{"formula": "BiCeTe", "sg": "P4/nmm, tetragonal", "xc": "HSEsol", "largest local spin magnetic moment μ_spin [μB]": 0.985}
{"formula": "ZnMn6Ge", "sg": "P-6m2, hexagonal", "xc": "DFT (r2SCAN)", "remark": "doubtful: it includes the strain energy of another functional's geometry", "E_f [eV atom⁻¹]": 0.2}
{"formula": "ordered PbS0.5Se0.5", "case": "isolated sheet, -1.6% biaxial strain in its plane", "xc": "DFT-PBEsol", "⟨d_NN⟩ [Å]": 2.732, "thickness d from the bottommost to the topmost atom [Å]": 2.818, "minimum first-shell distance around S [Å]": 2.680, "longest S–neighbour distance in the first coordination sphere [Å]": 2.963}
{"formula": "Al6ScCa", "sg": "P4/mmm, tetragonal", "xc": "DFT (r2SCAN)", "D_calc [g/cm³]": 2.809, "⟨d_NN⟩ [Å]": 2.920, "unit-cell edge length a [Å]": 4.184, "c lattice constant [Å]": 8.340, "mean Al-site bond distance (CN = 12) [Å]": 2.955}
{"formula": "Mg4KPAs2", "sg": "P4/mmm, tetragonal", "xc": "DFT (r2SCAN)", "directionally averaged hole effective mass (harmonic mean) [mₑ]": 0.649, "G_H [GPa]": 12.65, "VRH-averaged elastic modulus E [GPa]": 33.36, "stiffness matrix element C11 [GPa]": 93.36, "stiffness matrix element C12 [GPa]": 13.43}
{"formula": "K2CaPbI6", "sg": "Fm-3m", "xc": "MS-B86bl", "conduction-band effective mass [mₑ]": 0.37}
{"formula": "C2H6Hg2O6S2", "sg": "C2/c, monoclinic", "case": "at 3 GPa", "xc": "MACE-MPA-0+D3(BJ) (machine-learned potential)", "lowest zone-center optical phonon frequency (negative if imaginary) [1/cm]": 29.35}
{"formula": "MoTiS4", "sg": "P-6m2, hexagonal", "case": "+1% biaxial strain in the (0001) plane", "xc": "r2SCAN+D3(BJ)", "unit-cell edge length a [Å]": 3.276, "c lattice constant [Å]": 12.09, "D_calc [g/cm³]": 4.020, "⟨d_NN⟩ [Å]": 2.422, "minimum first-shell distance around Mo [Å]": 2.425, "longest Mo–neighbour distance in the first coordination sphere [Å]": 2.425}
{"formula": "Cu3AsS4", "sg": "Amm2, orthorhombic", "measured": "Cu3AsS4 (enargite, Pmn21): refractive index = 3.14 (greatest principal value)", "xc": "DFT (r2SCAN)", "R(589 nm) [%]": 28.82, "refractive index at a wavelength of 589 nm": 2.222, "imaginary part of the refractive index at 589 nm": 1.451, "refractive index at a wavelength of 193 nm": 2.234, "imaginary part of the refractive index at 193 nm": 1.565}
{"formula": "BiKSe2", "sg": "P4/mbm, tetragonal", "xc": "AM05", "remark": "doubtful: it includes the strain energy of another functional's geometry", "E_f [eV atom⁻¹]": -0.5}
{"formula": "W7Nb", "sg": "P4/mmm, tetragonal", "case": "at 12 GPa", "xc": "DFT (LDA)", "DOS within ~0.2 eV of E_F [states/eV per atom]": 0.379}
{"formula": "Al3Ga3N5P", "sg": "Pmm2, orthorhombic", "xc": "DFT-PBEsol", "DOS within ~0.4 eV of E_F [states/eV per atom]": 0.052}
{"formula": "Ti4N2O5", "sg": "I4cm, tetragonal", "xc": "DFT-PBEsol", "θ_D^el [K]": 771.0}
{"formula": "TiGeSi2O8", "sg": "P3, trigonal", "xc": "PET-OMAD-S (machine-learned potential)", "remark": "without LO-TO splitting", "highest optical phonon frequency at Γ [1/cm]": 1168}
{"formula": "HgPdZrMg", "sg": "F-43m, cubic", "xc": "DFT (r2SCAN)", "E_f [eV atom⁻¹]": -0.5}
{"formula": "ordered Bi2S1.5Te1.5", "sg": "Cm, monoclinic", "case": "-3% biaxial strain in the (0001) plane", "xc": "rev-vdW-DF2", "remark": "doubtful: it relaxed to a cell whose proportions differ from the given one's by over 8%", "conduction-band effective mass [mₑ]": 0.18}
{"formula": "Cu3NiMg2", "sg": "R-3m, rhombohedral", "xc": "optB88-vdW", "E_f [eV atom⁻¹]": -0.2}
{"formula": "GaAlPAs", "sg": "Pmm2", "case": "-3% biaxial strain in the (001) plane", "xc": "PET-MAD-S 1.6 (machine-learned potential)", "strain energy [meV atom⁻¹]": 14.93, "average in-plane stress (tensile positive) [GPa]": -3.815}
{"formula": "ordered Zn0.2Cd0.8Se0.4Te0.6", "sg": "Cm, monoclinic", "xc": "PET-MAD-S 1.6 (machine-learned potential)", "E_f [eV atom⁻¹]": -0.6}
{"formula": "LuCrB4", "sg": "Cmmm", "xc": "OFR2", "E_f [eV atom⁻¹]": -0.7}
{"formula": "Nb4W5Ta", "sg": "P4/mmm", "xc": "DFT (r2SCAN)", "average volume per atom [Å^3/atom]": 17}
{"formula": "IrMoNb2", "sg": "P4/mmm, tetragonal", "xc": "PET-MAD-S 1.6 (machine-learned potential)", "bulk elastic modulus [GPa]": 188}
{"formula": "Cu4CoNb", "sg": "F-43m, cubic", "xc": "DFT-PBEsol", "average volume per atom [Å^3/atom]": 12}
{"formula": "ZrIrTe4", "sg": "P2/m, monoclinic", "xc": "r2SCAN+rVV10", "mean Zr-site bond distance (CN = 6) [Å]": 2.868}
{"formula": "In4AlN5", "sg": "Cm", "xc": "PET-OMat-S+D3(BJ) (machine-learned potential)", "bulk elastic modulus [GPa]": 137}
{"formula": "PtNiW2", "sg": "Pmmm, orthorhombic", "xc": "DFT (r2SCAN)", "calculated band gap E_g [eV]": 0.0}
{"formula": "WTiCSi", "sg": "R3m, rhombohedral", "xc": "N12-SX", "calculated band gap E_g [eV]": 0.0}
{"formula": "Ti2Te3", "sg": "R-3", "xc": "DFT (LDA)", "DOS within ~0.2 eV of E_F [states/eV per atom]": 0.771}
{"formula": "BiTlNaCs", "sg": "R3m, rhombohedral", "xc": "hybrid DFT (HSE06)", "calculated band gap E_g [eV]": 0.6}
{"formula": "V2Se", "sg": "P4/nmm, tetragonal", "xc": "LDA (VWN)", "calculated band gap E_g [eV]": 0.0}
{"formula": "MgAg2TeSe4", "sg": "Imma", "xc": "DFT (r2SCAN)", "DOS within ~0.4 eV of E_F [states/eV per atom]": 0.281}
{"formula": "SnIn2I6", "sg": "R3, rhombohedral", "xc": "rev-vdW-DF2", "E_f [eV atom⁻¹]": -0.7}